Calculated properties

PBEsol gives a neutral vacancy on the copper sublattice (V_Cu) in Au-Cu-Zn compound AuCu2Zn in P4/mmm (32-atom cell) a DOS near EF (about ±0.4 eV) of 0.302 states/eV per atom.
HSE12s gives neutral interstitial indium (In_i) in lanthanum indium telluride La4InTe3 in I4/mmm (32-atom cell) a DOS near EF (about ±0.4 eV) of 0.397 states/eV per atom.